Simulation summary

## monoclinic Ni4Cd3Si3 (space group Pm), +2.4% biaxial strain in the (100) plane
GGA-PBEsol results
longest distance from Cd to its first shell of neighbours: 3.143 Å
strain normal to the (100) plane: -2.228 %

## monoclinic ordered Cd0.5Zn0.5O (space group Cm), -3% biaxial strain in the (001) plane
GGA-PBE results
longest distance from Cd to its first shell of neighbours: 2.244 Å
strain normal to the (001) plane: 3.424 %

## monoclinic CdCo2O3 (space group C2/m), +2% biaxial strain in the (001) plane
GGA-PBE results
longest distance from Cd to its first shell of neighbours: 2.384 Å
strain normal to the (001) plane: -2.272 %

## monoclinic CdSn2GeO4 (space group Cm), at 1.5 GPa
rev-vdW-DF2 results
longest distance from Cd to its first shell of neighbours: 2.495 Å
change in volume: -3.018 %

## monoclinic ordered Cd0.5Zn0.5WO4 (space group P2), +2% uniaxial strain along [010]
GGA-PBEsol results
longest distance from Cd to its first shell of neighbours: 2.360 Å
mean transverse strain: -0.573 %

## orthorhombic ordered CdS0.75Se0.25 (space group Amm2), +3% uniaxial strain along [010]
GGA-PBE results
longest distance from Cd to its first shell of neighbours: 2.676 Å
mean transverse strain: -1.052 %

## triclinic RbCdGeAs2 (space group P-1), -2.4% uniaxial strain along [100]
GGA-PBE results
longest distance from Cd to its first shell of neighbours: 3.260 Å
mean transverse strain: 0.484 %

## orthorhombic Ag2CdTl (space group Pmm2), -1% uniaxial strain along [100]
GGA-PBE results
longest distance from Cd to its first shell of neighbours: 3.328 Å
mean transverse strain: 0.293 %

## orthorhombic ordered Cd0.25Zn0.75S0.5Te0.5 (space group Cmm2)
r²SCAN results
longest distance from Cd to its first shell of neighbours: 2.756 Å

## CdZnSSe (space group Cm), -3% biaxial strain in the (010) plane
GGA-PBE results
longest distance from Cd to its first shell of neighbours: 2.649 Å
strain normal to the (010) plane: 3.167 %

## orthorhombic Cd2ZnSTe2 (space group Imm2), +2% biaxial strain in the (001) plane
DFT-LDA results
longest distance from Cd to its first shell of neighbours: 2.743 Å
strain normal to the (001) plane: -2.785 %

## monoclinic ordered CdS0.5Te0.5 (space group Cm), +2% biaxial strain in the (010) plane
r²SCAN results
longest distance from Cd to its first shell of neighbours: 2.878 Å
strain normal to the (010) plane: -1.783 %